Calculated properties

* GeTiO3, ultrathin sheet: PBEsol+U (remark: doubtful) E_vac − E_VBM 5.7 eV
* AlIn4GaTe3Se3, ultrathin sheet, biaxial strain ε_∥ = -0.75%: PBEsol (remark: doubtful) E_vac − E_VBM 5.6 eV
* In2PBr, ultrathin sheet, biaxial strain ε_∥ = +2.4%: PBEsol (remark: doubtful: the k-points may have missed a band edge, or a crossing of bands) E_vac − E_VBM 5.7 eV
* AsSbSeTe2, sheet: PBE E_vac − E_VBM 4.9 eV
* SbTaC2, ultrathin sheet: HSEsol (remark: doubtful) E_vac − E_VBM 6.6 eV
* HfPtSe3Te, sheet, +1.6% biaxial strain in its plane: r2SCAN (remark: doubtful) E_vac − E_VBM 4.8 eV
* SnSSe, sheet: PBE E_vac − E_VBM 6.2 eV
* InGaS2, sheet, +0.5% biaxial strain in its plane: PBEsol (remark: doubtful) E_vac − E_VBM 6.5 eV
* WMoS4, sheet, +2% uniaxial strain along a shortest lattice vector: HSE06@PBE E_vac − E_VBM 6.0 eV
* titanium tin sulfide TiSn2S6, ultrathin sheet: revTPSS E_vac − E_VBM 6.5 eV
* GeSb2Se2Te2, ultrathin sheet: TPSS (remark: doubtful) E_vac − E_VBM 5.7 eV
* Ge2BiSb3Te8, ultrathin sheet: PBE (remark: doubtful) E_vac − E_VBM 4.6 eV
* lead monoxide, ultrathin sheet, biaxial strain ε_∥ = -1%: LDA E_vac − E_VBM 5.1 eV
* Sb2SeTe2, ultrathin sheet, uniaxial ε = +1.5% along the shortest lattice translation: r2SCAN (remark: doubtful) E_vac − E_VBM 5.1 eV
* ordered W0.5Mo0.5Se2, ultrathin sheet, biaxial strain ε_∥ = -1.2%: PBE E_vac − E_VBM 5.1 eV
* InGaSeTe, sheet, +1.2% biaxial strain in its plane: PBE0@PBE (remark: doubtful) E_vac − E_VBM 5.8 eV
* PtSe2, sheet, +1% uniaxial strain in its plane, at right angles to a shortest lattice vector: HSEsol E_vac − E_VBM 6.2 eV
* In2Ga4Se3S3, ultrathin sheet: PBE (remark: doubtful) E_vac − E_VBM 6.0 eV
* GaSe, sheet: PBE+D3 E_vac − E_VBM 5.7 eV
* ordered Sn0.5Ge0.5Bi2Te4, ultrathin sheet: HSE06 E_vac − E_VBM 5.2 eV
* titania, ultrathin sheet: PBE E_vac − E_VBM 8.3 eV
* Sb2Se2Te, ultrathin sheet, biaxial strain ε_∥ = +1.6%: PBE+D3(BJ) (remark: doubtful) E_vac − E_VBM 5.5 eV
* gold monochloride, ultrathin sheet, biaxial strain ε_∥ = -0.5%: HSE06 E_vac − E_VBM 6.5 eV
* CdZnBr4, sheet: PBEsol E_vac − E_VBM 7.3 eV
* gallium monosulfide, ultrathin sheet, uniaxially strained in-plane by +0.8%, normal to a shortest lattice vector: HSE06@PBE E_vac − E_VBM 6.8 eV
* germanium monoselenide, ultrathin sheet: HSE06 E_vac − E_VBM 4.4 eV
* tungsten(IV) oxide, ultrathin sheet: PBE E_vac − E_VBM 6.6 eV
* indium(II) selenide, ultrathin sheet: PBEsol E_vac − E_VBM 6.0 eV
* GaSbSe3, sheet: HSEsol (remark: doubtful) E_vac − E_VBM 5.9 eV
* GeTe, sheet: HSE06@PBE E_vac − E_VBM 4.0 eV
* WSeTe, sheet: PBE E_vac − E_VBM 4.8 eV
* calcium mercury chloride CaHgCl4, ultrathin sheet: PW91 E_vac − E_VBM 7.8 eV